Computed values

At the strained cells' levels (r²SCAN, without spin-orbit coupling) level, SiTeS in P2$_1$/c shows a valence-band deformation potential of 0.9 eV.

At the strained cells' levels (r²SCAN, without spin-orbit coupling) level, Bi3ScS6 in R-3 shows a valence-band deformation potential of 0.9 eV.

At the strained cells' levels (r²SCAN, without spin-orbit coupling) level, IrTe$_6$I$_3$ in R$\bar{3}$c shows a valence-band deformation potential of 2.0 eV.

According to strained cells' levels (r²SCAN, without spin-orbit coupling), CdZn2O3 in Cc has a valence-band deformation potential of 2.1 eV.

At the strained cells' levels (r²SCAN, without spin-orbit coupling) level, the zinc indium tin phosphide ZnIn$_2$SnP$_4$ in I$\bar{4}$2m shows a valence-band deformation potential of 1.7 eV.

According to strained cells' levels (r²SCAN, without spin-orbit coupling), TlInS$_2$-III has a valence-band deformation potential of 2.5 eV.

According to strained cells' levels (r²SCAN, without spin-orbit coupling), Pb2SeS in R-3m has a valence-band deformation potential of 3.7 eV.

According to strained cells' levels (r²SCAN, without spin-orbit coupling), the barium hydride BaH$_2$ in Pnma has a valence-band deformation potential of 2.1 eV.

At the strained cells' levels (r²SCAN, without spin-orbit coupling) level, PbSb$_2$Te$_4$ in R$\bar{3}$m shows a valence-band deformation potential of 6.0 eV.

At the strained cells' levels (r²SCAN, without spin-orbit coupling) level, KMgBO$_3$ in P2$_1$3 shows a valence-band deformation potential of 1.8 eV.

According to strained cells' levels (r²SCAN, without spin-orbit coupling), the zirconium tin oxide ZrSnO$_3$ in R$\bar{3}$ has a valence-band deformation potential of 2.4 eV.

According to strained cells' levels (r²SCAN, without spin-orbit coupling), the rhodium tin sulfide Rh$_2$Sn$_3$S$_3$ in R$\bar{3}$ has a valence-band deformation potential of 2.9 eV.

According to strained cells' levels (r²SCAN, without spin-orbit coupling), ZnAlAsSe in Pmn21 (temperature: 900, bands: hse06, carriers: holes, doping: 19) has a valence-band deformation potential of 2.9 eV.

At the strained cells' levels (r²SCAN, without spin-orbit coupling) level, Ag$_2$ZnGeTe$_4$ in I$\bar{4}$ (temperature: 600, bands: hse06, carriers: holes, doping: 19) shows a valence-band deformation potential of 2.9 eV.

At the strained cells' levels (r²SCAN, without spin-orbit coupling) level, Sr$_3$TaSb$_3$O in Pnma shows a valence-band deformation potential of 1.7 eV.

According to strained cells' levels (r²SCAN, without spin-orbit coupling), Bi2Se2S in R-3m has a valence-band deformation potential of 4.7 eV.